Calculated properties

Task: estimate the PBE result for In8P6AsSb [Cm] (+3.38% shear strain between [001] and [010]).
Answer: energy difference ΔE with respect to the unstrained lattice 3.034 meV per atom and shearing stress (τ) 1.028 GPa

Task: estimate the r2SCAN result for CuNi2Co [P-6m2] (on the lattice of RuNi2Cu).
Answer: calculated VBM–CBM gap 0.0 eV

Task: estimate the TPSS result for AlGa3P2As2 [R3m] (remark: doubtful: it includes the strain energy of another functional's geometry).
Answer: ΔHf -0.4 eV per atom

Task: estimate the PBE result for AlNaSi [P4/nmm] (+1% biaxial strain in the (110) plane).
Answer: calculated VBM–CBM gap 0.0 eV
Experiment gives unstrained AlNaSi (P4/nmm) a band gap of 0 eV (a metal, no gap).